| crystal | symmetry | method | electron effective mass [m_e] |
|---|---|---|---|
| monoclinic Ca5UN4 | C2/m | DFT (r2SCAN) | 4.90 |
| triclinic K4Mo3O7(O2)4·2H2O | P-1 | DFT (r2SCAN) | 38.00 |